First-principles data

Crystal & Symmetry & Theory & Result \\
\hline
CoCr2Se3S & Cm & r2SCAN & electrons per atom (filled shells, S 3p) 4.7; band centre from the valence band top (filled shells, S 3p) -3.69 eV \\
Zr2MnCoIr2Al2 & P-4m2 & r2SCAN & interband ε2 (0.5 eV) 27; interband ε2 (0.75 eV) 29; interband ε2 (1 eV) 25; interband ε2 (1.25 eV) 20; interband ε2 (1.5 eV) 16; interband ε2 (2 eV) 14 \\
InPt$_{2}$RhY$_{3}$Ge$_{2}$ & Amm2, #38 & r2SCAN & mean Bader charge (Y) 1.74 e; mean Bader charge (Rh) -1.02 e; mean Bader charge (Pt) -1.76 e; mean Bader charge (In) -0.01 e; mean Bader charge (Ge) -0.34 e \\
Pd$_{5}$CoSe$_{12}$ & C2/m, #12 & r2SCAN+rVV10 & mean Bader basin volume (Co) 10.3 Å³; mean Bader basin volume (Pd) 15.5 Å³; mean Bader basin volume (Se) 23.4 Å³ \\
Ir$_{2}$LaGe$_{2}$ & I4/mmm, #139 & r2SCAN & interband ε2 (0.5 eV) 19; interband ε2 (0.75 eV) 21; interband ε2 (1 eV) 20; interband ε2 (1.25 eV) 18; interband ε2 (1.5 eV) 13; interband ε2 (2 eV) 16 \\
Tl$_{2}$SeBr$_{2}$Cl$_{4}$ & I4/mmm, #139 & r2SCAN+rVV10 & nearest neighbours (Se–Cl) 2.41 Å; nearest neighbours (Se–Br) 2.57 Å; nearest neighbours (Tl–Br) 3.50 Å \\
Co$_{2}$TlCsCl$_{6}$ & C2/c, #15 & r2SCAN+U+rVV10 & energy of formation -1.29 eV per atom \\
CuRbI$_{2}$Cl$_{6}$ & P$\bar{1}$, #2 & r2SCAN+rVV10 & quadrupole coupling size (Cu) 71.7 MHz; highest NQR line (Cu) 36.1 MHz; field gradient Vzz (I) 171 ×10²¹ V/m²; field gradient's asymmetry (I) 0.22; quadrupole coupling size (I) 2843 MHz; highest NQR line (I) 845 MHz \\